First-principles data

When the Si-C bond-breaking step in the wet etch of Si(OSiH3)(OH)2-CH3 (cluster model of an organosilicate low-k dielectric) by aqueous OH⁻ with N(CH3)4⁺ (reactants plus 3 explicit H2O, preformed etchant complex conc. 1 M, associative mechanism) is calculated with ωB97M-V/C-PCM//B3LYP-D4 (remark: this method missed its lab check), the complexation free energy at 25 °C (reactant complex minus separated reactants) is -16.5 kJ/mol, the relative Gibbs energy of TS1 (Si-O formation, 25 °C, separated reactants taken as zero) is 29.7 kJ/mol, the free energy of the adduct intermediate relative to the isolated reactants at 25 °C is 14.6 kJ/mol, the ΔG‡(TS2) with respect to the separated reactants for Si–C scission with H transfer at 25 °C is 109.2 kJ/mol and the Gibbs free energy change from the separated reactants to the product complex at 25 °C is -116.0 kJ/mol.
When H2O2-mediated Ti–O bond scission in the TiO2 model cluster Ti(OH)F2-OTi(OH)3 in water without cleavage of the etchant's O–O bond (microsolvated by 3 extra waters, 1 mol/L etchant, metal binds the entering ligand first) is calculated with LC-ωPBE-D3(BJ)/SMD//B3LYP-D4 (remark: this method missed its lab check; includes the metal's uptake of water; the metal may hold too few waters; forms with a further bridge, which can be much lower, were left out), the complexation free energy at 25 °C (reactant complex minus separated reactants) is -11.8 kJ/mol, the relative Gibbs energy of TS1 (Ti-O formation, 25 °C, separated reactants taken as zero) is 6.4 kJ/mol, the Gibbs energy change at 25 °C from the separated reactants to the first intermediate (bond uncleaved, metal bearing a new group other than water) is -6.8 kJ/mol, the ΔG(separated reactants → TS2) at 25 °C (H transfer) is -8.2 kJ/mol, the free energy of intermediate 2, with the bond unbroken and a new non-aqua ligand on the metal centre, relative to the isolated reactants at 25 °C is -27.1 kJ/mol and the free energy of the third transition state (2 hydrogen transfers) relative to the isolated reactants at 25 °C is -19.9 kJ/mol.
When the aqueous oxidation of the Si-H bond of Si(SiH3)3-H (a cluster model of silicon) by H2O2 (3 further explicit waters, etchant at 1 mol/L, one-step oxidation) is calculated with ωB97M-V/C-PCM//B3LYP-D4 (remark: this method missed its lab check), the complexation free energy at 25 °C (reactant complex minus separated reactants) is 33.0 kJ/mol, the free-energy barrier from the separated reactants for formation of the Si–O and H–O bonds with cleavage of the Si–H and O–O bonds at 25 °C is 151.1 kJ/mol and the Gibbs free energy change from the separated reactants to the product complex at 25 °C is -375.3 kJ/mol.
When the wet-etch step in which H3PO4 in water breaks the Si-O bond of the SiO2 cluster model Si(OH)3-OSi(OH)3 (extra explicit waters: 3, etchant: 1 M, mechanism: associative) is calculated with ωB97M-V/SMD//B3LYP-D4 (remark: this method missed its lab check), the complexation free energy at 25 °C (reactant complex minus separated reactants) is 4.3 kJ/mol.
We ran ωB97M-V/SMD//B3LYP-D4 on the aqueous cleavage of the In-N bond of InCl2(H2O)-NHIn(OH)2(H2O) (a cluster model of InN) by H3PO4 (3 further explicit waters, etchant at 1 mol/L, a path on which the metal first binds the new group) (remark: this method missed its lab check; includes the metal's uptake of water; the metal may hold too few waters; forms with a further bridge, which can be much lower, were left out) and found that its complexation free energy at 25 °C (reactant complex minus separated reactants) is -58.7 kJ/mol, its relative Gibbs energy of TS1 (In-O formation, 25 °C, separated reactants taken as zero) is -53.1 kJ/mol, its Gibbs energy change at 25 °C from the separated reactants to the first intermediate (bond uncleaved, metal bearing a new group other than water) is -82.6 kJ/mol, its Gibbs free energy of TS2 (In–O bond formation) relative to the separated reactants at 25 °C is -74.4 kJ/mol, its free energy of intermediate 2, with the bond unbroken and a new non-aqua ligand on the metal centre, relative to the isolated reactants at 25 °C is -75.3 kJ/mol and its Gibbs energy of the third transition state relative to the separated reactants (In-N breaks, In-O breaks and H transfer, 25 °C) is -10.7 kJ/mol.
When the aqueous cleavage of the Si-Sb bond of SiH2(OH)-SbH2 (a cluster model of antimony-doped silicon) by OH⁻ with N(CH3)4⁺ (extra explicit H2O: 3, etchant: 1 mol/L, preassociated, pathway: direct, no adduct) is calculated with r2SCAN-D4/SMD//B3LYP-D4 (remark: this method missed its lab check), the complexation free energy at 25 °C (reactant complex minus separated reactants) is -20.1 kJ/mol, the Gibbs energy of the first transition state relative to the separated reactants (Si-O forms, Si-Sb breaks and 2 H transfers, 25 °C) is 33.1 kJ/mol, the ΔG(separated reactants → intermediate) at 25 °C, with the bond cleaved and a new substituent on the central atom is -48.2 kJ/mol, the ΔG(separated reactants → TS2) at 25 °C (H transfer) is -37.5 kJ/mol and the Gibbs free energy change from the separated reactants to the product complex at 25 °C is -78.0 kJ/mol.
When Si-C scission in Si(OH)3-C6H5 by H3O⁺-mediated hydrolysis in water, modelling a low-k film before or after plasma exposure (3 extra explicit H2O, [etchant] = 1 M, direct route, no adduct) is calculated with r2SCAN-D4/SMD//B3LYP-D4 (remark: this method missed its lab check; probably too high, as the hydronium must stay beside the bond), the complexation free energy at 25 °C (reactant complex minus separated reactants) is 17.7 kJ/mol, the ΔG‡ of the first step (H transfer) measured from the separated reactants at 25 °C is 107.6 kJ/mol, the ΔG(INT) vs. separated reactants (bond intact, 25 °C) is 74.7 kJ/mol, the Gibbs energy of the second transition state relative to the separated reactants (Si-O forms and Si-C breaks, 25 °C) is 96.6 kJ/mol and the Gibbs free energy change from the separated reactants to the product complex at 25 °C is -64.4 kJ/mol.
We ran LC-ωPBE-D3(BJ)/SMD//B3LYP-D4 on the reaction of the silicon oxynitride model cluster Si(OSiH3)3-NHSiH3 with H3PO4 and H3O⁺ in water to break the Si–N bond (reactants plus 3 explicit H2O, preformed etchant complex conc. 1 M, associative mechanism) (remark: this method missed its lab check) and found that its complexation free energy at 25 °C (reactant complex minus separated reactants) is 27.8 kJ/mol, its relative Gibbs energy of TS1 (Si-O formation, 25 °C, separated reactants taken as zero) is 34.8 kJ/mol, its free energy of the adduct intermediate relative to the isolated reactants at 25 °C is 2.7 kJ/mol, its ΔG‡(TS2) with respect to the separated reactants for Si–N bond scission at 25 °C is 19.5 kJ/mol and its Gibbs free energy change from the separated reactants to the product complex at 25 °C is -41.8 kJ/mol.
We ran ωB97M-V/C-PCM//B3LYP-D4 on the aqueous cleavage of the Ge-Si bond of GeH(SiH3)2-SiH3 (a cluster model of SiGe) by HF with H3O⁺ (3 further explicit waters, etchant at 1 mol/L, its parts already together, dissociative path) (remark: this method missed its lab check) and found that its complexation free energy at 25 °C (reactant complex minus separated reactants) is 44.5 kJ/mol, its Gibbs energy of the first transition state relative to the separated reactants (Ge-Si breaks and 2 H transfers, 25 °C) is 191.9 kJ/mol, its G_rel of the intermediate (bond cleaved without replacement, T = 25 °C, isolated reactants as zero) is 134.3 kJ/mol, its Gibbs free energy of TS2 (Ge–F bond formation) relative to the separated reactants at 25 °C is 153.3 kJ/mol and its Gibbs free energy change from the separated reactants to the product complex at 25 °C is 35.1 kJ/mol.
We ran ωB97M-V/SMD//B3LYP-D4 on the aqueous cleavage of the Si-O bond of Si(OH)3-OSO2OH (a cluster model of SiO2 in sulfuric acid) by H3PO4 with H3O⁺ (reactants plus 3 explicit H2O, preformed etchant complex conc. 1 M, associative mechanism) (remark: this method missed its lab check) and found that its complexation free energy at 25 °C (reactant complex minus separated reactants) is -12.6 kJ/mol, its G_rel of the Si–O bond-forming, H-transfer transition state TS1 (25 °C, zero at separated reactants) is 28.7 kJ/mol, its Gibbs free energy of the first intermediate (adduct) relative to the separated reactants at 25 °C is 16.6 kJ/mol, its ΔG(separated reactants → TS2) at 25 °C (H transfer) is 16.8 kJ/mol, its ΔG(IM2) relative to isolated reactants (adduct, T = 25 °C) is 6.9 kJ/mol and its ΔG‡ for Si-O bond cleavage via TS3 measured from the separated reactants at 25 °C is 10.3 kJ/mol.
We ran r2SCAN-D4/SMD//B3LYP-D4 on the aqueous cleavage of the Si-Si bond of SiH2(NH2)-SiH3 (a cluster model of silicon-rich nitride) by water (pure water, 3 explicit water molecules added, via the associative pathway) (remark: this method missed its lab check) and found that its complexation free energy at 25 °C (reactant complex minus separated reactants) is 13.1 kJ/mol, its free energy of TS1 with respect to the isolated reactants at 25 °C (Si–O formation with 4 H transfers) is 59.8 kJ/mol, its Gibbs free energy of the first intermediate (adduct) relative to the separated reactants at 25 °C is -10.3 kJ/mol, its G_rel of the second TS (Si–Si bond rupture, 25 °C, zero at the isolated reactants) is 57.8 kJ/mol, its Gibbs free energy change at 25 °C from the separated reactants to the second intermediate, with the bond broken and a new group bonded to the central atom is 44.1 kJ/mol and its Gibbs free energy change from the separated reactants to the product complex at 25 °C is -104.6 kJ/mol.
When the Ga(OH)2(H2O)-PH2 + H2O2 reaction in water (Ga–P bond oxidation, cluster model of GaP) (stepwise oxidation mechanism, 2 additional explicit waters, etchant concentration 1 mol/L) is calculated with PBE0-D3(BJ)/SMD//B3LYP-D4 (remark: this method missed its lab check; includes the metal's uptake of water; the metal may hold too few waters), the complexation free energy at 25 °C (reactant complex minus separated reactants) is -10.8 kJ/mol, the free energy of TS1 with respect to the isolated reactants at 25 °C (Ga–O formation with 2 H transfers) is 37.7 kJ/mol, the Gibbs energy change at 25 °C from the separated reactants to the first intermediate (bond uncleaved, metal bearing a new group other than water) is -2.5 kJ/mol, the free energy of the second transition state (2 hydrogen transfers) with respect to the isolated reactants at 25 °C is 51.3 kJ/mol, the free energy of intermediate 2, with the bond unbroken and a new non-aqua ligand on the metal centre, relative to the isolated reactants at 25 °C is 20.8 kJ/mol and the free energy of transition state 3 relative to the isolated reactants, P-O bond forming while the Ga-P and O-O bonds break with H transfer, 25 °C is 71.2 kJ/mol.
When the Si-H bond of Si(OSiH3)(SiH3)2-H, a cluster model of silicon's native oxide, cleaved in water by OH⁻ with N(CH3)4⁺ (reactants plus 3 explicit H2O, preformed etchant complex conc. 1 M, associative mechanism) is calculated with PBE0-D3(BJ)/SMD//B3LYP-D4 (remark: this method missed its lab check), the complexation free energy at 25 °C (reactant complex minus separated reactants) is 26.0 kJ/mol, the G_rel of the Si–O bond-forming, H-transfer transition state TS1 (25 °C, zero at separated reactants) is 29.8 kJ/mol, the Gibbs free energy of the first intermediate (adduct) relative to the separated reactants at 25 °C is 6.7 kJ/mol, the Gibbs free energy change at 25 °C from the separated reactants to the second intermediate, with the bond broken and a new group bonded to the central atom is 16.7 kJ/mol and the Gibbs free energy change from the separated reactants to the product complex at 25 °C is -82.4 kJ/mol.
We ran PBE0-D3(BJ)/SMD//B3LYP-D4 on OH⁻ attack on a Si(OSiH3)(OH)2-OSiH3 cluster representing SiO2 with Si–O bond rupture in aqueous medium (no added explicit waters, c(etchant) = 1 mol dm⁻³, via an associative pathway) (remark: this method missed its lab check; with so few waters the separated reactants lie too high, so the etchant seems too reactive) and found that its complexation free energy at 25 °C (reactant complex minus separated reactants) is -58.4 kJ/mol, its G_rel of the Si–O bond-forming, H-transfer transition state TS1 (25 °C, zero at separated reactants) is 4.3 kJ/mol, its free energy of the adduct intermediate relative to the isolated reactants at 25 °C is -47.8 kJ/mol, its ΔG‡(TS2) with respect to the separated reactants for Si–O bond scission at 25 °C is -24.2 kJ/mol and its Gibbs free energy change from the separated reactants to the product complex at 25 °C is -51.8 kJ/mol.
When the aqueous oxidation of the Si-Sb bond of Si(OH)3-SbH2 (a cluster model of antimony-doped silicon) by peracetic acid (3 further explicit waters, etchant at 1 mol/L, one-step oxidation) is calculated with r2SCAN-D4/SMD//B3LYP-D4 (remark: this method missed its lab check), the complexation free energy at 25 °C (reactant complex minus separated reactants) is 16.6 kJ/mol, the Gibbs energy of the transition state relative to the separated reactants (Si-O forms, Sb-O forms, Si-Sb breaks, O-O breaks and H transfer, 25 °C) is 55.3 kJ/mol and the Gibbs free energy change from the separated reactants to the product complex at 25 °C is -414.3 kJ/mol.
When H2PO4⁻ attack on a Si(CH3)(OH)2-NHSiH3 cluster representing SiCN with Si–N bond rupture in aqueous medium (extra explicit waters: 3, etchant: 1 M, mechanism: associative) is calculated with r2SCAN-D4/SMD//B3LYP-D4 (remark: this method missed its lab check), the complexation free energy at 25 °C (reactant complex minus separated reactants) is 2.8 kJ/mol, the relative Gibbs energy of TS1 (Si-O formation, 25 °C, separated reactants taken as zero) is 56.5 kJ/mol, the free energy of the adduct intermediate relative to the isolated reactants at 25 °C is 14.8 kJ/mol, the ΔG‡(TS2) with respect to the separated reactants for Si–N bond scission at 25 °C is 18.7 kJ/mol and the Gibbs free energy change from the separated reactants to the product complex at 25 °C is -23.7 kJ/mol.